Computed values

[r2SCAN meta-GGA] huntite-type SmGa3B4O12: density = 5.09 g/cm³, energy above competing phases = 7 meV/atom
[r²SCAN+U with independent particles and HSE06's gap, where absorption reaches 1 per μm] delafossite copper(I) ferrite in R-3m, gap: HSE06, wavelength: 589, thickness: 50 (remark: by direct transitions alone, 0.19 eV above the indirect gap): photon energy at which absorption reaches 1 per μm = 1.96 eV
[r²SCAN+U] sodium copper iron oxide Na4Cu3FeO8 in R-3m: shear modulus = 80 GPa, Young's modulus = 198 GPa
[the Bethe-Salpeter equation (on r²SCAN's bands)] Ca4Al2Si2O11 in C2/c: binding energy of the lowest singlet exciton by the Bethe-Salpeter equation = 0.646 eV, separation of the lowest singlet from the first that isn't dark = 0.000 meV, height of the lowest singlet exciton above the lowest triplet = 22.1 meV
[r2SCAN meta-GGA] ordered Mg0.8Hg0.2Se in R3m: net moment = 0.00 μB/atom
[r2SCAN meta-GGA] Rh4GeAs3 in Pm, (10-1)-oriented surface: surface energy = 1.22 J/m2
[r²SCAN+rVV10] magnesium beryllium selenide MgBe2Se3 in Cc: energy of formation = -1.06 eV/atom
[PBE0] barium molybdenum oxide Ba3Mo2O7 in I4/mmm: volume = 14.8 Å³/atom